According to vdW-DF, a sheet of PtSe2 (R-3m) (1 layer) has a computed smallest direct gap of 1.681 eV.
At the HSE06 level, the (100) surface of monoclinic ordered In₀.₄Ga₀.₂Al₀.₄As (C2, monoclinic) (t_film = 4.6 Å) (remark: doubtful: the gap is so narrow that the bands may be crossed or inverted) shows a computed smallest direct gap of 0.789 eV.
According to HSE06, the (101) surface of tetragonal silver tantalate (t_film = 8.0 Å) has a computed smallest direct gap of 3.880 eV.
At the r2SCAN+rVV10 level, orthorhombic SrKBr₃ (Cmcm, orthorhombic) shows a computed smallest direct gap of 5.060 eV.
According to HISS, a (010)-cut slab of sodium gallate (about 7 Å thick, with copper in place of the outermost sodium) has a computed smallest direct gap of 3.970 eV.
At the HSE06 level, a (001)-cut slab of cesium borohydride (slab thickness of about 14 Å, indexed in the ordered cell, H atoms nearest the surface replaced with F) shows a computed smallest direct gap of 6.380 eV.
According to HSE06, the (110) surface of tetragonal ordered MgSe₀.₅Te₀.₅ (I4̄2d, tetragonal) (t_film = 17.5 Å) has a computed smallest direct gap of 3.352 eV.
At the HSE06+D3 level, a 2D form of rhombohedral SnZrHfSe₆ (R3, rhombohedral) (2-layer stack) shows a computed smallest direct gap of 1.333 eV.
According to HSEsol, a 2D form of orthorhombic ordered ZrS₁.₅Se₀.₅ (Pmn2₁, orthorhombic) (4-layer stack) has a computed smallest direct gap of 1.411 eV.
At the HISS+SOC level, the (11-20) surface of Cd3S2Te (P3m1) (6.4 Å film) shows a computed smallest direct gap of 2.619 eV.
At the HSEsol level, the (112̄0) surface of rhombohedral cesium strontium bromide (R3c, rhombohedral) (t_film = 16.7 Å) shows a computed smallest direct gap of 5.264 eV.
At the HSEsol level, a 2D form of triclinic ReSeTe (P1̄, triclinic) (2-layer stack) shows a computed smallest direct gap of 1.742 eV.
At the optPBE-vdW level, monoclinic ordered Sn₀.₅Ge₀.₅Te (Cm, monoclinic) shows a computed smallest direct gap of 0.201 eV.
According to HSE06, orthorhombic Pb₂SrF₆ (Immm, orthorhombic) has a computed smallest direct gap of 6.251 eV.
According to HSE06+D3, InAlS3 (C2/m) has a computed smallest direct gap of 2.727 eV.
At the HSE06+D3(BJ) level, orthorhombic ZnSn₂O₃ (Pmn2₁, orthorhombic) shows a computed smallest direct gap of 1.863 eV and a hole mass (harmonic mean over directions) of 0.470 m_e.
At the evGW0@PBEsol level, the (001) surface of tetragonal ordered Cs₀.₅Li₀.₅I (P4/nmm, tetragonal) (t_film = 10.5 Å) shows a computed smallest direct gap of 6.508 eV.
At the r2SCAN level, a (100)-cut slab of Fr₄OCl₂ (slab thickness of about 14 Å, indexed in the ordered cell, Fr atoms nearest the surface replaced with Rb) shows a computed smallest direct gap of 0.721 eV.
At the r2SCAN level, the (100) surface of tetragonal WSnCdO₆ (P4₂nm, tetragonal) (t_film = 9.7 Å) shows a computed smallest direct gap of 2.672 eV.
According to HSE06, the (010) surface of Ga2AlB2As5 (Cm) (7.4 Å film) has a computed smallest direct gap of 1.488 eV.
At the HSEsol level, a 2D form of monoclinic SnHfSe₄ (P2₁/m, monoclinic) (2-layer stack) shows a computed smallest direct gap of 1.703 eV.
According to r2SCAN, the (010) surface of monoclinic AlGaBAs₃ (Cm, monoclinic) (t_film = 3.8 Å) has a computed smallest direct gap of 2.043 eV.
At the sX-LDA level, the (010) surface of MgHgS2 (Cm) (4.1 Å film) shows a computed smallest direct gap of 2.848 eV.
At the LDA level, the (001) surface of Zn2NI (Pnma) (11.8 Å film) shows a computed smallest direct gap of 1.735 eV.